First-principles data

| Compound | Symmetry | System | observed | Method | Remark | Calculated minimum direct band gap [eV] |
|---|---|---|---|---|---|---|
| 15R-CSi | R3m, No. 160 | -0.75% biaxial strain parallel to (0001) | unstrained CSi (cubic, F-43m): smallest direct gap 6.0 eV (300 K) | mBJ | - | 4.236 |
| AlN2Sc | I4_1/amd, No. 141 | - | - | PBE | - | 1.052 |
| HfPtS4 | P2/m | +1.2% biaxial strain in the (100) plane | - | LDA | - | 0.835 |
| Bi2SeTe | P3m1, No. 156 | +2.25% (0001) biaxial strain, out-of-plane dimension fixed | - | PBE+D3(BJ) | doubtful: the gap is so narrow that the bands may be crossed or inverted | 0.080 |
| Al2GaN4Sc | Pm, No. 6 | +1.6% biaxial strain parallel to (001) | - | LDA | - | 3.465 |
| OPb2S | P-4m2, No. 115 | - | - | rev-vdW-DF2 | - | 0.418 |
| LiNaTe2 | P6_3/mmc, No. 194 | at the lattice parameters of NaLiSe2 | - | r2SCAN | - | 0.756 |
| InGa4P5 | Imm2 | +3% uniaxial strain along [100] | - | WC | - | 1.004 |
| MgPb4SnTe6 | P-3m1, No. 164 | at the lattice parameters of Pb4CdSnTe6 | - | PBE0 | - | 1.589 |
| rock-salt PbTe | Fm-3m, No. 225 | -1.5% (110) biaxial strain, out-of-plane dimension fixed | unstrained PbTe (rocksalt, Fm-3m): smallest direct gap 0.32 eV (300 K) | PBE0@PBE | - | 1.566 |
| GeN4SnZn2 | Pc, No. 7 | +0.75% axial strain in the [001] direction | - | HSE06@PBE | - | 1.894 |
| SnSi3 | P-4m2 | +2.25% uniaxial strain along [110], other dimensions held | - | LDA | - | 0.307 |
| Ge3Si2Sn3 | P3m1, No. 156 | - | - | HSE06 | doubtful: the step to a band edge, which was taken from another method's bands, may not hold here | 0.439 |
| Li3NbS4 | P-43m, No. 215 | +1.5% biaxial strain parallel to (001) | - | GW (G0W0@PBE) | - | 5.386 |
| Na6NI3 | Fm-3m | - | - | HSE06 | - | 1.523 |
| Ge6Si5Sn | Pmm2, No. 25 | -0.75% axial strain in the [010] direction | - | PBE0@PBE | doubtful: the step to a band edge, which was taken from another method's bands, may not hold here | 1.473 |